When an O atom (bonded to 3 In and 1 Ga; 3.57 Å from the defect) at interstitial H (charge +1; as a hydroxyl; nearest metals Zn at 2.3 Å, Ga at 2.4 Å, In at 2.6 Å, Ga at 3.0 Å and In at 3.0 Å) in amorphous 3:2:1 indium-gallium-zinc oxide is calculated with HSE06 on r²SCAN geometries (remark: such values missed their lab check; a learned potential made the glass), the ¹⁷O NMR quadrupolar coupling parameter C_Q is 2.04 MHz.
When an O atom (bonded to 2 In and 2 Zn; 3.33 Å from the defect) at an O vacancy holding one H (charge -1; as H on metal; the missing O was bonded to 1 In, 1 Ga and 2 Zn; nearest metals Ga at 1.9 Å, Zn at 2.1 Å, In at 2.4 Å, Zn at 2.6 Å and In at 3.3 Å) in amorphous In-Ga-Zn oxide (In:Ga:Zn = 1:1:4) is calculated with HSE06 on r²SCAN geometries (remark: such values missed their lab check; a learned potential made the glass; it may ionize in a larger cell; metals trap two of the electrons, and in HSE06 such forms are almost never as stable as charge +1), the ¹⁷O NMR quadrupolar coupling parameter C_Q is 2.81 MHz.
We ran HSE06 on r²SCAN geometries on an O atom (bonded to 1 In and 2 Ga; 3.76 Å from the defect) at interstitial H (charge -1; as a hydroxyl; nearest metals In at 2.5 Å, Ga at 2.7 Å, In at 2.8 Å, In at 2.8 Å and In at 3.1 Å) in amorphous InGaO_x (In/Ga = 3/1) (remark: such values missed their lab check; a learned potential made the glass; metals trap two of the electrons, and in HSE06 such forms are almost never as stable as charge +1) and found that its ¹⁷O NMR quadrupolar coupling parameter C_Q is 4.84 MHz.
When an O atom (bonded to 1 In, 1 Ga and 1 Zn at 1.82 to 2.11 Å) in amorphous In-Ga-Zn oxide (In:Ga:Zn = 1:4:1) (defect-free, quenched sample 5) is calculated with r²SCAN with semicore states (remark: such values missed their lab check; a learned potential made the glass), the ¹⁷O NMR quadrupolar coupling parameter C_Q is 5.33 MHz.
When an O atom (bonded to 2 Ga and 1 Zn at 1.82 to 1.95 Å) in amorphous 2:1:3 indium-gallium-zinc oxide (defect-free, melt-quenched sample 4) is calculated with LAK on r²SCAN geometries (remark: such values missed their lab check; a learned potential made the glass), the ¹⁷O NMR quadrupolar coupling parameter C_Q is -4.94 MHz.
When an O atom (bonded to 3 In and 1 Zn; 3.30 Å from the defect) at an O vacancy with one H 3.0 Å away (charge -1; as H on metal; the missing O was bonded to 1 Ga and 2 Zn; the metals nearest to the vacant site are Ga at 1.6 Å, Zn at 1.7 Å, Zn at 2.0 Å, Zn at 3.0 Å and Zn at 3.2 Å) in amorphous In-Ga-Zn oxide (In:Ga:Zn = 5:1:3) is calculated with HSE06 on r²SCAN geometries (remark: such values missed their lab check; a learned potential made the glass; it may ionize in a larger cell; metals trap two of the electrons, and in HSE06 such forms are almost never as stable as charge +1), the ¹⁷O NMR quadrupolar coupling parameter C_Q is 1.87 MHz.
When an O atom (bonded to 4 In; 3.53 Å from the defect) at an O vacancy (charge +2; the missing O was bonded to 2 In and 2 Zn; nearest metals Zn at 2.0 Å, In at 2.2 Å, Zn at 2.3 Å, In at 2.4 Å and In at 3.6 Å) in amorphous InZnO_x (In/Zn = 2/1) is calculated with LAK on r²SCAN geometries (remark: such values missed their lab check; a learned potential made the glass; includes a lasting rearrangement of the glass), the ¹⁷O NMR quadrupolar coupling parameter C_Q is 1.66 MHz.
When an O atom (bonded to 3 Ga; 2.08 Å from the defect) at interstitial H (charge -1; as a hydroxyl; nearest metals Ga at 2.4 Å, Ga at 2.4 Å, Ga at 2.9 Å, Ga at 3.3 Å and Ga at 3.4 Å) in amorphous Ga2O3 is calculated with r2SCAN (remark: such values missed their lab check; a learned potential made the glass; metals trap two of the electrons; includes a lasting rearrangement of the glass), the ¹⁷O NMR quadrupolar coupling parameter C_Q is 5.41 MHz and the EFG asymmetry parameter η is 0.44.